First-principles data

## Fe7Pd [Pmmm]
HSE06 results
calculated electronic band gap: 0.00 eV